Simulation summary

We ran r2SCAN+rVV10 on aniline adsorbed on (2×2) oxygen-covered Ru(0001) surface (¼ ML in threefold hcp sites) (lateral cell area: 1.01 nm²) and found that its change in the cell's dipole moment on adsorption (positive if its positive end points outward) is 0.51 e Å, its change in work function on adsorption is -0.92 eV, its zero-point correction to the adsorption energy is 0.07 eV and its harmonic entropy of adsorption (250 °C, 1 bar) is -187 J/(mol K). When gaseous Hf(NMe2)2(OH) (name: bis(dimethylamido)(hydroxo)hafnium) is calculated with ωB97X-D3(BJ), the Hf-N distance (center to ligand) is 2.034 Å, the Hf-O distance is 1.946 Å, the N-Hf-N angle is 122 degrees, the smallest N-Hf-O angle is 116 degrees and the largest N-Hf-O angle is 123 degrees.